a dielectric-dependent hybrid + SOC predicts that a KNbO3/Pb0.5Ba0.5TiO3 heterostructure (substrate: K0.5Na0.5TaO3(001)) (remark: this method failed a lab check: barrier for electrons) has an electron barrier from the first layer into the second of 0.419 eV.
r²SCAN+rVV10 gives PtTeSe on MoSe2 a binding energy of 16.3 meV/Å², a spacing of 3.46 Å and an interface dipole of 0.124 eV.
r²SCAN+rVV10 gives tetragonal WSi2(110) with an orthorhombic Cu3Al(100) overlayer a work of separation of 3.64 J/m², a shortest distance across of 2.50 Å and a contact potential of 0.634 eV.
r²SCAN+rVV10 gives tetragonal AlInP2(112) [zincblende (110)] with a cubic Rb2Se(110) overlayer a work of separation of 0.714 J/m², a shortest distance across of 2.42 Å and an interface dipole of -2.73 eV.
r²SCAN+rVV10 predicts that cubic RbBr(110) with a cubic ScPt3(110) overlayer (remark: this method failed a lab check: work of separation) has a work of separation of 0.772 J/m².
r²SCAN+rVV10 gives cubic BP(110) with an orthorhombic PdGe(101) overlayer a shortest distance across of 2.08 Å and an interface dipole of -0.701 eV.
r²SCAN+rVV10 gives orthorhombic NaMgF3(101) with a cubic SrN2O6(100) overlayer a work of separation of 0.634 J/m², a shortest distance across of 2.13 Å and an interface dipole of 0.827 eV.
r²SCAN+rVV10 with HSE06 band edges gives a cubic SrO(100)/cubic ScNiBi(110) stack a valence offset (film less substrate) of -3.58 eV and a conduction offset (film less substrate) of 0.993 eV.